We ran r²SCAN with semicore states on a Zn atom (bonded to 4 O at 1.93 to 2.15 Å) in non-crystalline InGaZnO4 (defect-free, melt-quenched sample 2) (remark: such values missed their lab check; a learned potential made the glass; the sign means little, as η is near 1) and found that its ⁶⁷Zn NQCC (C_Q) is -25.0 MHz.